At the r2SCAN+rVV10 level, a Si atom (bonded to 4 I, and to Si of the surface) of intact adsorbed SiI4 on bare CoSi2(111), ending in a Si-Co-Si trilayer (coverage 0.91 per nm²) (remark: at best metastable, as a reacted form is lower) shows a length of the shortest silicon–iodine bond of 2.52 angstrom, a maximum Si–I bond length of 2.81 angstrom, a distance from Si to the surface Si atom it is bonded to of 2.43 angstrom and a height above the topmost non-hydrogen atom of the adsorbate-free surface of 2.4 angstrom.